the reaction Mo(C6H6)2* → Mo(cyclo[CCHCHCHCHCH])(C6H6)* + H* on Mo(110) precovered with 1.1 C6H6 per nm², 1.75 nm² cell by harmonic transition-state theory on rev-vdW-DF2 (remark: this method missed its lab check on clean surfaces' barriers; may be too fast, as any rise to the separated fragments isn't counted) -> base-10 logarithm of the forward reaction rate constant in s⁻¹ at 200 °C 6.5, base-10 logarithm of the forward reaction rate constant in s⁻¹ at 300 °C 7.6, base-10 logarithm of the forward reaction rate constant in s⁻¹ at 400 °C 8.4
the reaction cyclo[CH(O)CHCHCHCHCH]* → cyclo[CCH(O)CHCHCHCH]* + H* on Ru(10-11) by harmonic transition-state theory on RPBE//rev-vdW-DF2 -> base-10 logarithm of the forward reaction rate constant in s⁻¹ at 200 °C 7.0, base-10 logarithm of the forward reaction rate constant in s⁻¹ at 300 °C 8.1, base-10 logarithm of the forward reaction rate constant in s⁻¹ at 400 °C 8.8, 300 °C reverse rate constant per site at unit coverages, log10(k/s⁻¹) 8.0
the reaction RhCl3* + Zn* → RhCl2* + ZnCl* on Rh(111) by harmonic transition-state theory on rev-vdW-DF2 (remark: this method missed its lab check on barriers) -> log10 of the forward rate constant in s⁻¹ at 200 °C, per site at unit coverages 11.6, log10 of the forward rate constant in s⁻¹ at 300 °C, per site at unit coverages 11.8, log10 of the forward rate constant in s⁻¹ at 400 °C, per site at unit coverages 11.9, 300 °C reverse rate constant per site at unit coverages, log10(k/s⁻¹) 10.8
the reaction Ti(CH3CH(CH2)CH3)Br3* + H* → TiBr3* + CH3CH(CH3)CH3* on Al-terminated γ-TiAl(110) by harmonic transition-state theory on r2SCAN+rVV10//rev-vdW-DF2 (remark: the same calculation in rev-vdW-DF2 missed its lab check on barriers; a much lower path may exist; the slab's lower magnetic state isn't used) -> log10 of the forward rate constant in s⁻¹ at 200 °C, per site at unit coverages -0.8, log10 of the forward rate constant in s⁻¹ at 300 °C, per site at unit coverages 1.8, log10 of the forward rate constant in s⁻¹ at 400 °C, per site at unit coverages 3.5
fragmentation of the cyclic adsorbate CH(SiH2)CHCHCHCH into Cp and SiH2 adspecies on the silicon-terminated (112) facet of tetragonal MoSi2 by harmonic transition-state theory on RPBE//rev-vdW-DF2 (remark: the surface itself rearranges; no saddle, as the path falls straight to the products) -> base-10 logarithm of the forward reaction rate constant in s⁻¹ at 200 °C 8.5, base-10 logarithm of the forward reaction rate constant in s⁻¹ at 300 °C 9.7, base-10 logarithm of the forward reaction rate constant in s⁻¹ at 400 °C 10.6, 300 °C reverse rate constant per site at unit coverages, log10(k/s⁻¹) 9.0
CH3CHCH2* → CH2CHCH2* + H* on Ir(211) by harmonic transition-state theory on r2SCAN+rVV10//rev-vdW-DF2 (remark: the same calculation in rev-vdW-DF2 missed its lab check on barriers) -> base-10 logarithm of the forward reaction rate constant in s⁻¹ at 200 °C 12.8, base-10 logarithm of the forward reaction rate constant in s⁻¹ at 300 °C 12.8, base-10 logarithm of the forward reaction rate constant in s⁻¹ at 400 °C 12.8, 300 °C reverse rate constant per site at unit coverages, log10(k/s⁻¹) 3.7, log10 of the reaction probability per incident gas molecule at 300 °C 0.0
reaction Ni(CH2CHCH2)(Cp)* → Ni(cyclo[CCHCHCHCH])(CH2CHCH2)* + H* on Al/Ni-terminated NiAl(110) precovered with 3.2 I per nm², simulation cell of 0.94 nm² in the surface plane by harmonic transition-state theory on rev-vdW-DF2 (remark: this method missed its lab check on clean surfaces' barriers) -> base-10 logarithm of the forward reaction rate constant in s⁻¹ at 200 °C 4.1, base-10 logarithm of the forward reaction rate constant in s⁻¹ at 300 °C 5.5, base-10 logarithm of the forward reaction rate constant in s⁻¹ at 400 °C 6.5, log10 of the reactive sticking probability at 300 °C, assuming no blocking by the layer -5.8
the reaction Si3H8* → SiH3SiH2SiH2* + H* on Ni/Si-terminated NiSi(111) precovered with 2.6 Si per nm², 1.16 nm² cell by harmonic transition-state theory on optB88-vdW//rev-vdW-DF2 (remark: the same calculation in rev-vdW-DF2 missed its lab check on clean surfaces' barriers) -> base-10 logarithm of the forward reaction rate constant in s⁻¹ at 200 °C 6.5, base-10 logarithm of the forward reaction rate constant in s⁻¹ at 300 °C 7.3, base-10 logarithm of the forward reaction rate constant in s⁻¹ at 400 °C 7.9, 300 °C reverse rate constant per site at unit coverages, log10(k/s⁻¹) 1.4, log10 of the reaction probability per incident gas molecule at 300 °C -3.8
scission of surface-bound Ti(NH2)Br4 into surface-bound TiBr4 and NH2 on the N/Ti termination of TiN(100) by harmonic transition-state theory on RPBE//rev-vdW-DF2 -> base-10 logarithm of the forward reaction rate constant in s⁻¹ at 200 °C 0.7, base-10 logarithm of the forward reaction rate constant in s⁻¹ at 300 °C 2.8, base-10 logarithm of the forward reaction rate constant in s⁻¹ at 400 °C 4.3, 300 °C reverse rate constant per site at unit coverages, log10(k/s⁻¹) 1.9
the reaction Al(N(CH3)2)2I* → Al(N(CH3)2)I* + N(CH3)2* on Al-terminated θ-CuAl2(001) by harmonic transition-state theory on rev-vdW-DF2 (remark: this method missed its lab check on barriers) -> base-10 logarithm of the forward reaction rate constant in s⁻¹ at 200 °C 4.1, base-10 logarithm of the forward reaction rate constant in s⁻¹ at 300 °C 5.8, base-10 logarithm of the forward reaction rate constant in s⁻¹ at 400 °C 7.0, 300 °C reverse rate constant per site at unit coverages, log10(k/s⁻¹) 6.3, log10 of the reaction probability per incident gas molecule at 300 °C 0.0
the reaction Ir(CH2CHCH2)(CO)2* → Ir(CH2CHCH2)(CO)* + CO* on Si-terminated IrSi(011) (axes b < a < c) by harmonic transition-state theory on r2SCAN+rVV10//rev-vdW-DF2 (remark: the same calculation in rev-vdW-DF2 missed its lab check on barriers; the barrier may be too low, as DFT didn't follow the whole path) -> base-10 logarithm of the forward reaction rate constant in s⁻¹ at 200 °C 4.6, base-10 logarithm of the forward reaction rate constant in s⁻¹ at 300 °C 6.0, base-10 logarithm of the forward reaction rate constant in s⁻¹ at 400 °C 7.0, 300 °C reverse rate constant per site at unit coverages, log10(k/s⁻¹) 4.0
Ta(NH3)F* → Ta(NH2)F* + H* on the N-terminated ε-TaN(10-11) surface by harmonic transition-state theory on r2SCAN+rVV10//rev-vdW-DF2 (remark: the same calculation in rev-vdW-DF2 missed its lab check on barriers) -> base-10 logarithm of the forward reaction rate constant in s⁻¹ at 200 °C 7.5, base-10 logarithm of the forward reaction rate constant in s⁻¹ at 300 °C 8.3, base-10 logarithm of the forward reaction rate constant in s⁻¹ at 400 °C 8.9, 300 °C reverse rate constant per site at unit coverages, log10(k/s⁻¹) -6.2
reaction Mo((CH3)3CNH)(NH2)* → Mo((CH3)3CNH)(NH)* + H* on Mo/N-terminated β-Mo2N(001) by harmonic transition-state theory on rev-vdW-DF2 (remark: this method missed its lab check on barriers; the program warned about an electronic state) -> base-10 logarithm of the forward reaction rate constant in s⁻¹ at 200 °C 2.8, base-10 logarithm of the forward reaction rate constant in s⁻¹ at 300 °C 4.6, base-10 logarithm of the forward reaction rate constant in s⁻¹ at 400 °C 6.0
the reaction Si2H6* → SiH3SiH2* + H* on Si-terminated C54-TiSi2(111) precovered with 3.7 N(CH3)2 per nm², 1.36 nm² cell by harmonic transition-state theory on rev-vdW-DF2 (remark: this method missed its lab check on clean surfaces' barriers; an adsorbed state may be short-lived; it may split as it lands; the layer rearranges into a higher form than its reference, and a lower one may exist; the barrier may be far too high, as the top wasn't joined to the reactant; no saddle, as the path falls straight to the products) -> base-10 logarithm of the forward reaction rate constant in s⁻¹ at 200 °C 3.1, base-10 logarithm of the forward reaction rate constant in s⁻¹ at 300 °C 4.3, base-10 logarithm of the forward reaction rate constant in s⁻¹ at 400 °C 5.1